Relaxed structures from a DFT study of these cases:
- a Ga dangling bond (backed by two As and one O) with Ge in place of the Ga near the interface of Al2O3 on Ga-terminated GaAs(001)
- a Ga dangling bond (backed by two As and one O) near the interface of Al2O3 on Ga-terminated GaAs(001)

They can include metastable forms and reference structures, such as a clean host or a free molecule. Learned potentials proposed many of the starting structures, and made any amorphous part.

A periodic cell (Al56As48Ga55GeHO95, charge -2), relaxed in r2SCAN:
256
Lattice="11.3358 0 0 0 11.3358 0 -0.0466 0.1965 31.2178" pbc="T T T"
O 1.761 4.107 0.245
Ga 8.681 8.733 0.158
Ga 2.589 8.851 0.24
Ga 8.196 2.776 0.268
Ga 5.826 5.535 0.337
Ga 0.158 11.288 0.32
Ga 5.292 0.502 0.497
Ga 2.894 2.935 0.994
As 9.852 4.32 1.38
As 1.288 7.177 1.466
As 7.1 7.297 1.487
As 4.129 10.083 1.701
As 9.926 10.087 1.734
As 1.377 1.352 1.917
As 6.999 1.484 1.869
As 4.401 4.473 1.961
Ga 8.488 5.754 2.918
Ga 11.247 2.978 2.994
Ga 2.727 5.882 3.041
Ga -0.005 8.559 3.046
Ga 5.632 8.624 3.003
Ga 8.485 0.07 3.196
Ga 2.82 0.031 3.305
Ga 5.739 2.993 3.332
As 1.364 4.377 4.433
As 9.886 7.147 4.431
As 9.881 1.58 4.515
As 4.197 7.253 4.474
As 7.034 9.983 4.515
As 4.243 1.533 4.606
As 7.17 4.454 4.579
As 1.356 9.941 4.586
Ga 11.281 0.102 5.921
Ga 2.762 2.967 5.923
Ga 5.611 5.812 5.902
Ga 11.296 5.761 5.897
Ga 8.47 8.55 5.893
Ga 5.656 0.089 5.98
Ga 8.498 2.958 5.984
Ga 2.805 8.585 5.988
As 1.372 1.518 7.33
As 4.211 4.374 7.327
As 7.039 7.191 7.339
As 9.876 9.997 7.32
As 7.067 1.529 7.374
As 9.913 4.364 7.37
As 1.371 7.161 7.36
As 4.221 10.017 7.372
Ga 2.782 0.092 8.765
Ga 8.482 0.079 8.759
Ga 5.607 2.938 8.768
Ga 11.294 2.913 8.769
Ga 2.8 5.762 8.773
Ga 8.447 5.756 8.759
Ga 5.64 8.603 8.781
Ga 11.293 8.598 8.773
As 4.213 1.493 10.183
As 9.889 1.484 10.187
As 1.38 4.333 10.16
As 7.036 4.349 10.188
As 4.208 7.2 10.187
As 9.862 7.178 10.18
As 1.383 10.014 10.205
As 7.067 10.023 10.185
Ga 5.646 0.082 11.61
Ga 11.292 0.08 11.636
Ga 8.402 2.848 11.589
Ga 2.756 2.89 11.566
Ga 11.293 5.747 11.563
Ga 5.615 5.781 11.596
Ga 8.454 8.591 11.61
Ga 2.786 8.583 11.651
As 4.157 4.326 12.928
As 9.884 4.285 12.929
As 1.345 7.13 13.033
As 7 7.231 13.037
As 1.376 1.511 13.054
As 7.011 1.47 13.094
As 4.262 10.014 13.052
As 9.887 9.968 13.053
Ga 8.482 5.734 14.257
Ga 2.889 0.143 14.437
Ga 5.479 2.925 14.391
Ga 11.262 2.952 14.443
Ga 2.736 5.635 14.396
Ga 11.308 8.561 14.485
Ga 8.398 11.279 14.481
Ga 5.595 8.601 14.587
As 6.949 4.446 15.603
As 9.859 1.446 15.795
As 4.119 7.03 15.812
As 9.834 7.033 15.82
As 1.594 9.936 15.787
As 4.097 1.646 15.991
As 1.356 4.282 15.956
As 7.1 9.927 16.117
Ga 8.19 2.854 16.865
Ga 0.193 0.134 16.996
Ga 5.766 0.359 17.185
Ge 5.491 5.566 17.322
Ga 0.137 5.935 17.29
Ga 8.186 7.942 17.383
Ga 2.738 8.319 17.431
Ga 2.337 2.673 17.622
O 6.947 1.755 17.885
O 0.956 7.611 17.879
O 6.589 7.067 17.964
O 1.19 1.225 18.238
O 11.085 10.369 18.436
O 8.672 3.655 18.451
O 4.237 8.368 18.634
O 4.726 11.172 18.662
Al 11.185 8.662 18.81
O 11.234 5.051 18.915
O 9.503 7.906 18.879
O 2.815 3.873 19.022
O 2.177 10.01 19.355
Al 7.515 2.414 19.483
Al 5.794 7.62 19.545
Al 1.035 11.307 19.596
Al 9.995 3.862 19.671
Al 3.846 9.717 19.752
Al 5.193 0.713 20.066
O 6.347 3.764 20.078
Al 4.357 3.981 20.109
Al 1.357 4.732 20.106
O 6.9 0.715 20.304
O 9.089 2.307 20.336
O 4.933 6.055 20.255
O 1.871 6.563 20.289
O 0.305 3.159 20.371
O 7.342 6.912 20.395
O 6.08 9.272 20.455
Al 8.897 7.662 20.565
O -0.006 8.577 20.607
O 4.343 2.168 20.675
Al 7.192 5.204 20.791
O 10.864 11.283 20.786
O 9.019 4.91 20.857
Al 3.456 6.665 21.04
O 1.818 0.904 21.059
O 8.741 9.348 21.103
O 3.803 8.418 21.151
Al 7.331 10.473 21.189
O 4.263 10.962 21.175
O 3.094 4.635 21.297
Al 9.716 1.129 21.369
Al 0.576 7.059 21.419
Al 10.405 9.782 21.577
Al 0.882 2.237 21.711
O 0.298 5.28 21.663
Al 3.389 1.118 21.792
O 9.878 7.127 22.062
O 8.544 0.234 22.226
Al 5.003 9.28 22.193
Al 9.975 5.26 22.388
O 6.737 5.206 22.52
O 10.745 1.839 22.645
O 6.456 10.324 22.836
O 2.111 2.797 22.869
O 3.521 6.546 22.924
O 1.041 7.675 23.031
O 6.011 7.874 23.026
Al 2.951 4.501 23.056
O 6.659 2.122 23.251
O 9.01 3.861 23.318
Al 5.372 6.189 23.317
O 10.739 9.693 23.32
O 3.969 0.858 23.447
Al 7.221 3.804 23.502
O 4.608 4.374 23.632
O 3.707 9.414 23.587
Al 7.636 0.351 23.745
Al 10.632 7.617 23.824
Al 2.639 7.926 23.793
Al 9.828 2.469 24.017
O 10.625 5.824 24.029
Al 7.107 8.878 24.065
O 1.481 0.702 24.294
Al 5.316 1.637 24.259
Al 0.366 10.683 24.459
Al 3.065 10.9 24.453
Al 1.523 2.593 24.631
O 2.004 4.48 24.595
O 8.222 10.2 24.568
O 8.765 7.819 24.672
O 8.74 1.4 24.835
O 11.142 3.092 24.983
O 1.743 9.698 25.011
O 5.293 6.292 25.075
O 6.398 0.511 25.196
O 6.811 4.22 25.154
Al 5.001 4.462 25.411
Al 10.881 4.819 25.405
O 4.671 2.653 25.519
O 2.326 7.204 25.486
Al 9.464 9.395 25.492
O 11.005 8.173 25.573
O 6.094 8.97 25.612
O 10.594 10.79 25.812
O 3.968 11.4 25.935
Al 2.245 5.487 26.048
Al 1.319 8.479 26.234
O 9.392 5.144 26.326
Al 5.851 7.347 26.33
Al 7.783 1.164 26.411
O 2.026 2.322 26.383
Al 5.64 10.54 26.366
Al 8.964 7.111 26.492
Al 3.697 1.734 26.605
Al 7.606 4.585 26.709
O 3.759 4.877 26.656
O 0.619 5.258 26.757
O 7.338 6.519 26.806
O 7.922 2.796 27.032
O 8.864 8.924 27.087
Al 10.538 11.105 27.541
O 4.618 7.251 27.581
O 6.687 11.506 27.596
O 2.089 9.034 27.749
O 9.08 0.707 27.788
Al 0.863 2.315 27.782
O 6.053 4.542 27.796
O 4.828 9.858 27.846
O 0.701 0.57 28.01
O 10.676 3.176 27.989
O 9.942 6.934 27.989
Al 10.406 5.196 28.098
O 4.357 1.692 28.215
Al 4.515 5.559 28.267
Al 9.016 2.669 28.421
Al 3.746 8.553 28.385
O 11.013 9.71 28.485
O 8.628 4.532 28.731
Al 9.652 8.57 28.757
Al 4.826 11.327 28.781
Al 1.423 10.369 28.915
O 1.871 2.862 29.116
O 3.022 5.426 29.097
Al 7.697 11.48 29.212
Al 6.956 4.875 29.289
O 3.019 11.318 29.288
Al 3.146 1.745 29.541
O 0.107 5.362 29.573
O 5.686 6.047 29.73
O 8.437 9.875 29.692
Al 1.719 4.602 29.792
O 8.29 1.868 29.867
O 3.526 8.515 30.062
O 6.02 11.47 30.075
H 10.813 0.995 30.393
O 9.795 7.762 30.451
O 1.177 10.158 30.693
O 6.923 4.245 30.92
O 3.971 2.007 31.046
Ga 10.866 6.295 31.133

A periodic cell (Al56As48Ga55GeHO95, charge -1, net moment 1 μB), relaxed in r2SCAN:
256
Lattice="11.3358 0 0 0 11.3358 0 -0.0466 0.1965 31.2178" pbc="T T T"
O 1.746 4.096 0.246
Ga 8.676 8.711 0.163
Ga 2.581 8.834 0.237
Ga 8.177 2.757 0.265
Ga 5.807 5.519 0.328
Ga 0.145 11.273 0.314
Ga 5.279 0.485 0.497
Ga 2.877 2.921 0.99
As 9.83 4.304 1.381
As 1.272 7.165 1.468
As 7.079 7.28 1.484
As 4.113 10.069 1.704
As 9.91 10.075 1.734
As 1.354 1.345 1.915
As 6.98 1.473 1.874
As 4.383 4.46 1.958
Ga 8.474 5.75 2.919
Ga 11.234 2.976 2.995
Ga 2.708 5.864 3.04
Ga 11.312 8.548 3.049
Ga 5.621 8.618 3.006
Ga 8.466 0.058 3.197
Ga 2.8 0.024 3.302
Ga 5.718 2.982 3.333
As 1.344 4.367 4.442
As 9.867 7.139 4.438
As 9.861 1.575 4.51
As 4.178 7.244 4.468
As 7.015 9.974 4.524
As 4.221 1.523 4.609
As 7.151 4.448 4.573
As 1.337 9.935 4.585
Ga 11.271 0.107 5.919
Ga 2.75 2.962 5.931
Ga 5.602 5.814 5.901
Ga 11.282 5.76 5.903
Ga 8.456 8.547 5.902
Ga 5.639 0.088 5.984
Ga 8.487 2.962 5.982
Ga 2.795 8.587 5.985
As 1.356 1.516 7.342
As 4.2 4.377 7.323
As 9.862 10.003 7.317
As 7.053 1.533 7.368
As 9.898 4.365 7.376
As 1.359 7.165 7.358
As 7.023 7.189 7.351
As 4.205 10.019 7.379
Ga 2.772 0.098 8.778
Ga 8.471 0.088 8.756
Ga 5.601 2.948 8.765
Ga 11.28 2.919 8.779
Ga 2.793 5.771 8.77
Ga 8.436 5.758 8.77
Ga 5.623 8.607 8.789
Ga 11.284 8.609 8.771
As 4.201 1.512 10.182
As 9.872 1.489 10.195
As 1.372 4.344 10.155
As 7.023 4.351 10.199
As 4.191 7.204 10.196
As 9.849 7.192 10.176
As 1.369 10.017 10.213
As 7.053 10.033 10.178
Ga 5.638 0.097 11.602
Ga 11.288 0.096 11.643
Ga 2.754 2.92 11.571
Ga 8.401 2.863 11.605
Ga 5.609 5.794 11.606
Ga 11.293 5.767 11.557
Ga 8.441 8.609 11.61
Ga 2.777 8.596 11.664
As 9.886 4.307 12.923
As 4.149 4.354 12.946
As 1.375 1.534 13.048
As 1.336 7.137 13.043
As 6.988 7.253 13.038
As 4.257 10.033 13.044
As 7 1.477 13.098
As 9.877 9.983 13.052
Ga 8.475 5.753 14.247
Ga 2.884 0.161 14.428
Ga 5.483 2.95 14.396
Ga 11.27 2.979 14.439
Ga 2.767 5.697 14.437
Ga 11.3 8.58 14.488
Ga 8.41 11.305 14.491
Ga 5.562 8.606 14.598
As 6.942 4.479 15.599
As 9.856 1.487 15.795
As 9.834 7.036 15.818
As 1.575 9.966 15.771
As 4.056 7.139 15.889
As 4.111 1.648 15.984
As 1.364 4.304 15.954
As 7.091 9.942 16.102
Ga 8.191 2.899 16.864
Ga 0.198 0.176 16.976
Ga 5.793 0.383 17.2
Ge 5.474 5.623 17.306
Ga 0.156 5.957 17.3
Ga 8.179 7.964 17.349
Ga 2.368 2.695 17.605
Ga 2.666 8.516 17.609
O 6.969 1.776 17.878
O 0.914 7.651 17.895
O 6.618 7.089 17.958
O 1.247 1.223 18.211
O 8.687 3.681 18.449
O 11.137 10.382 18.425
O 4.3 8.377 18.651
O 4.769 11.211 18.682
Al 11.112 8.673 18.801
O 11.249 5.068 18.917
O 9.443 7.949 18.869
O 2.845 3.881 18.999
O 2.285 9.973 19.227
Al 7.535 2.428 19.48
Al 5.807 7.616 19.544
Al 1.094 11.276 19.554
Al 10.016 3.87 19.666
Al 3.971 9.739 19.771
Al 5.205 0.765 20.094
O 6.362 3.772 20.066
Al 4.369 4.014 20.107
Al 1.375 4.742 20.114
O 4.921 6.046 20.248
O 6.915 0.741 20.311
O 9.117 2.308 20.315
O 1.879 6.584 20.281
O 0.333 3.161 20.352
O 7.332 6.91 20.405
O 6.071 9.293 20.447
Al 8.881 7.672 20.575
O -0.014 8.589 20.588
O 4.349 2.206 20.702
Al 7.212 5.196 20.795
O 10.887 11.277 20.77
O 9.032 4.911 20.854
O 1.846 0.871 21.017
Al 3.458 6.688 21.041
O 8.737 9.356 21.107
O 3.816 8.438 21.163
Al 7.332 10.49 21.194
O 4.277 10.994 21.183
O 3.07 4.638 21.282
Al 9.731 1.124 21.351
Al 0.574 7.067 21.406
Al 10.404 9.791 21.58
Al 0.896 2.204 21.672
O 0.303 5.287 21.652
Al 3.386 1.153 21.819
O 9.882 7.131 22.054
O 8.561 0.238 22.224
Al 5.014 9.278 22.227
Al 9.985 5.258 22.386
O 6.75 5.199 22.519
O 10.764 1.835 22.623
O 2.148 2.744 22.832
O 6.467 10.325 22.84
O 3.534 6.545 22.916
Al 2.964 4.48 23.038
O 1.047 7.676 23.019
O 6.027 7.869 23.027
O 6.67 2.109 23.255
O 9.02 3.85 23.31
Al 5.382 6.183 23.314
O 10.747 9.687 23.318
O 3.981 0.844 23.461
Al 7.23 3.792 23.502
O 4.618 4.365 23.617
O 3.721 9.403 23.603
Al 7.652 0.343 23.749
Al 10.642 7.613 23.822
Al 2.644 7.917 23.793
Al 9.839 2.453 24.001
O 10.631 5.818 24.025
Al 7.127 8.863 24.075
O 1.487 0.685 24.287
Al 5.331 1.62 24.269
Al 0.373 10.667 24.465
Al 3.074 10.888 24.463
Al 1.533 2.569 24.616
O 2.016 4.446 24.568
O 8.238 10.189 24.566
O 8.767 7.807 24.677
O 8.755 1.392 24.835
O 11.152 3.079 24.966
O 1.753 9.684 25.015
O 5.296 6.281 25.071
O 6.413 0.497 25.205
O 6.814 4.208 25.151
Al 5.003 4.451 25.402
Al 10.872 4.802 25.399
O 4.678 2.644 25.517
O 2.323 7.183 25.475
Al 9.472 9.382 25.5
O 11.011 8.165 25.57
O 6.106 8.957 25.616
O 10.602 10.777 25.819
O 3.978 11.389 25.944
Al 2.243 5.462 26.026
Al 1.326 8.461 26.233
O 9.389 5.129 26.326
Al 5.851 7.333 26.331
Al 7.791 1.15 26.414
O 2.029 2.306 26.376
Al 5.647 10.524 26.372
Al 8.961 7.096 26.496
Al 3.703 1.727 26.606
O 3.756 4.862 26.645
Al 7.603 4.569 26.708
O 0.622 5.235 26.742
O 7.336 6.503 26.811
O 7.923 2.782 27.035
O 8.867 8.909 27.093
Al 10.541 11.09 27.548
O 4.613 7.235 27.578
O 6.686 11.492 27.607
O 9.08 0.69 27.795
Al 0.865 2.301 27.776
O 6.05 4.526 27.794
O 2.09 9.017 27.752
O 4.832 9.839 27.851
O 0.704 0.556 28.014
O 10.676 3.163 27.988
O 9.944 6.918 27.99
Al 10.403 5.177 28.097
O 4.356 1.682 28.219
Al 4.511 5.54 28.259
Al 9.016 2.655 28.425
Al 3.747 8.537 28.389
O 11.011 9.697 28.497
O 8.629 4.517 28.739
Al 9.655 8.55 28.761
Al 4.83 11.314 28.778
Al 1.426 10.355 28.915
O 1.867 2.845 29.117
O 3.026 5.399 29.101
Al 7.696 11.461 29.217
Al 6.953 4.863 29.287
O 3.023 11.3 29.289
Al 3.143 1.727 29.539
O 0.102 5.349 29.577
O 5.685 6.038 29.726
O 8.432 9.851 29.704
Al 1.716 4.584 29.79
O 8.289 1.852 29.873
O 3.52 8.491 30.067
O 6.015 11.455 30.083
H 10.798 0.976 30.389
O 9.789 7.735 30.461
O 1.176 10.148 30.697
O 6.91 4.231 30.92
O 3.955 1.986 31.054
Ga 10.865 6.271 31.138

A periodic cell (Al56As48Ga55GeHO95), relaxed in r2SCAN:
256
Lattice="11.3358 0 0 0 11.3358 0 -0.0466 0.1965 31.2178" pbc="T T T"
Ga 8.663 8.694 0.167
Ga 2.569 8.816 0.24
Ga 8.16 2.739 0.268
O 1.73 4.084 0.256
Ga 5.79 5.5 0.329
Ga 0.128 11.251 0.318
Ga 5.264 0.467 0.499
Ga 2.86 2.902 0.992
As 9.813 4.287 1.389
As 1.257 7.147 1.479
As 7.06 7.262 1.49
As 4.099 10.05 1.71
As 9.892 10.056 1.743
As 1.334 1.329 1.919
As 6.962 1.456 1.883
As 4.366 4.44 1.962
Ga 8.458 5.736 2.921
Ga 11.219 2.961 2.998
Ga 2.692 5.841 3.045
Ga 5.607 8.602 3.01
Ga 11.293 8.531 3.057
Ga 8.447 0.04 3.204
Ga 5.699 2.964 3.338
Ga 2.782 11.343 3.302
As 9.847 7.121 4.449
As 9.845 1.559 4.514
As 1.327 4.345 4.455
As 4.162 7.224 4.47
As 6.997 9.954 4.537
As 4.201 1.504 4.617
As 7.134 4.431 4.574
As 1.32 9.92 4.589
Ga 11.259 0.096 5.919
Ga 2.737 2.944 5.944
Ga 11.268 5.746 5.91
Ga 5.591 5.801 5.902
Ga 8.443 8.531 5.916
Ga 5.623 0.074 5.989
Ga 8.475 2.951 5.981
Ga 2.783 8.574 5.984
As 4.19 4.365 7.327
As 9.851 9.994 7.322
As 1.338 1.498 7.359
As 7.041 1.522 7.368
As 9.883 4.35 7.385
As 1.348 7.153 7.36
As 7.008 7.168 7.368
As 4.189 10.003 7.388
Ga 2.765 0.086 8.79
Ga 8.46 0.082 8.754
Ga 5.595 2.938 8.764
Ga 11.268 2.911 8.79
Ga 8.43 5.745 8.784
Ga 2.784 5.762 8.768
Ga 5.61 8.596 8.798
Ga 11.277 8.601 8.769
As 4.194 1.507 10.182
As 9.855 1.479 10.207
As 1.368 4.336 10.155
As 7.014 4.331 10.214
As 4.176 7.191 10.207
As 9.843 7.187 10.177
As 1.357 10.002 10.225
As 7.047 10.025 10.175
Ga 11.296 5.768 11.55
Ga 5.635 0.093 11.593
Ga 2.752 2.917 11.57
Ga 8.407 2.864 11.627
Ga 5.606 5.788 11.615
Ga 8.437 8.608 11.606
Ga 11.284 0.094 11.652
Ga 2.775 8.592 11.679
As 9.894 4.314 12.923
As 1.376 1.536 13.047
As 4.145 4.347 12.951
As 6.988 7.254 13.035
As 4.259 10.036 13.038
As 6.992 1.464 13.105
As 1.329 7.128 13.053
As 9.872 9.978 13.053
Ga 8.475 5.757 14.239
Ga 2.884 0.161 14.423
Ga 5.494 2.962 14.405
Ga 11.278 2.985 14.437
Ga 2.786 5.708 14.451
Ga 11.303 8.588 14.496
Ga 8.433 11.32 14.5
Ga 5.557 8.604 14.591
As 6.955 4.489 15.599
As 9.867 1.502 15.801
As 9.832 7.036 15.815
As 1.582 9.969 15.769
As 4.055 7.162 15.9
As 4.122 1.64 15.976
As 1.365 4.312 15.955
As 7.085 9.951 16.087
Ga 8.202 2.914 16.87
Ga 0.223 0.195 16.967
Ga 5.806 0.392 17.221
Ge 5.504 5.665 17.307
Ga 0.163 5.973 17.314
Ga 8.199 8.003 17.331
Ga 2.399 2.713 17.592
Ga 2.66 8.554 17.646
O 6.984 1.783 17.872
O 6.643 7.148 17.937
O 0.908 7.674 17.893
O 1.293 1.238 18.185
O 8.693 3.698 18.448
O 11.16 10.409 18.419
O 4.311 8.389 18.647
O 4.777 11.23 18.691
Al 11.109 8.7 18.8
O 11.254 5.082 18.92
O 9.429 7.997 18.851
O 2.881 3.882 18.978
O 2.304 9.977 19.215
Al 7.541 2.43 19.483
Al 5.818 7.63 19.546
Al 1.114 11.291 19.549
Al 10.024 3.874 19.667
Al 3.996 9.747 19.782
Al 5.206 0.778 20.114
O 6.367 3.777 20.06
Al 4.379 4.017 20.114
Al 1.38 4.752 20.126
O 4.922 6.053 20.239
O 6.919 0.753 20.31
O 9.13 2.304 20.299
O 0.348 3.166 20.338
O 1.878 6.595 20.28
O 7.342 6.909 20.39
O 6.077 9.305 20.436
Al 8.884 7.686 20.571
O -0.022 8.593 20.582
O 4.353 2.218 20.718
Al 7.221 5.197 20.796
O 10.895 11.281 20.769
O 9.037 4.906 20.854
O 1.854 0.88 21.003
Al 3.461 6.698 21.038
O 8.738 9.364 21.109
O 3.827 8.446 21.161
Al 7.334 10.498 21.199
O 4.277 11.003 21.189
Al 9.735 1.125 21.349
O 3.062 4.638 21.272
Al 0.568 7.071 21.408
Al 10.406 9.799 21.586
Al 0.898 2.208 21.666
O 0.305 5.287 21.652
Al 3.382 1.168 21.834
O 9.884 7.13 22.046
O 8.563 0.244 22.225
Al 5.013 9.28 22.244
Al 9.985 5.256 22.39
O 6.752 5.2 22.517
O 10.765 1.847 22.615
O 2.159 2.734 22.824
O 6.467 10.328 22.839
O 3.533 6.546 22.909
Al 2.965 4.479 23.033
O 1.045 7.678 23.018
O 6.03 7.87 23.026
O 6.668 2.105 23.259
O 9.016 3.849 23.31
Al 5.383 6.182 23.316
O 10.749 9.688 23.321
O 3.982 0.838 23.469
Al 7.226 3.79 23.504
O 4.619 4.366 23.61
O 3.718 9.399 23.607
Al 7.654 0.342 23.754
Al 10.641 7.614 23.827
Al 2.641 7.913 23.798
Al 9.838 2.452 24.001
O 10.629 5.818 24.026
Al 7.132 8.855 24.083
O 1.484 0.683 24.285
Al 5.332 1.614 24.277
Al 0.372 10.664 24.474
Al 3.073 10.885 24.47
Al 1.533 2.566 24.618
O 2.019 4.439 24.563
O 8.241 10.184 24.566
O 8.765 7.803 24.679
O 8.756 1.389 24.839
O 11.152 3.079 24.963
O 1.752 9.682 25.022
O 5.289 6.28 25.071
O 6.416 0.492 25.212
O 6.808 4.206 25.152
Al 4.996 4.449 25.399
Al 10.864 4.799 25.401
O 4.673 2.642 25.518
O 2.318 7.177 25.474
Al 9.47 9.378 25.508
O 11.009 8.164 25.573
O 6.104 8.951 25.619
O 10.599 10.772 25.827
Al 2.238 5.455 26.024
O 3.979 11.386 25.95
Al 1.324 8.455 26.238
O 9.383 5.123 26.331
Al 5.844 7.328 26.336
Al 7.788 1.146 26.42
O 2.025 2.301 26.38
Al 5.643 10.517 26.377
Al 8.954 7.089 26.502
Al 3.7 1.725 26.61
O 3.751 4.857 26.646
Al 7.595 4.563 26.71
O 0.618 5.229 26.742
O 7.329 6.497 26.813
O 7.919 2.777 27.04
O 8.862 8.902 27.099
O 4.606 7.225 27.584
Al 10.536 11.084 27.556
O 6.678 11.486 27.615
O 9.073 0.681 27.804
Al 0.859 2.294 27.779
O 6.047 4.519 27.801
O 2.083 9.008 27.759
O 4.827 9.829 27.856
O 0.699 0.548 28.022
O 10.671 3.156 27.993
O 9.939 6.91 27.996
Al 10.397 5.168 28.103
O 4.348 1.674 28.225
Al 4.506 5.53 28.263
Al 9.01 2.648 28.432
Al 3.741 8.528 28.395
O 11.003 9.691 28.508
O 8.626 4.508 28.752
Al 9.649 8.541 28.767
Al 4.826 11.306 28.779
Al 1.42 10.345 28.921
O 1.856 2.832 29.127
O 3.03 5.375 29.118
Al 7.688 11.45 29.223
Al 6.949 4.854 29.293
O 3.018 11.286 29.297
Al 3.134 1.714 29.542
O 0.097 5.341 29.585
O 5.682 6.031 29.733
O 8.421 9.836 29.715
Al 1.71 4.571 29.799
O 8.28 1.842 29.881
O 3.511 8.472 30.075
O 6.006 11.444 30.091
H 10.775 0.955 30.399
O 9.78 7.719 30.472
O 1.167 10.135 30.706
O 6.899 4.218 30.928
O 3.939 1.968 31.064
Ga 10.855 6.255 31.144
